At the r2SCAN level, CuPd [Pm-3m] (shear plane (110), shear direction [1-11], remaining stresses zero) (remark: past the first instability in r2SCAN) shows a smallest copper–copper separation at maximum stress between atoms that were neighbours at zero strain of 2.84 Å, a longest Cu–Cu bond length at peak stress (bonds as defined in the unstrained crystal) of 3.23 Å, a smallest palladium–palladium separation at maximum stress between atoms that were neighbours at zero strain of 2.84 Å, a longest Pd–Pd bond length at peak stress (bonds as defined in the unstrained crystal) of 3.23 Å, a shortest Cu–Pd bond length at peak stress among bonds present in the unstrained crystal of 2.58 Å and a d_max(Cu–Pd) at peak stress over pairs that are neighbors at zero strain of 2.60 Å.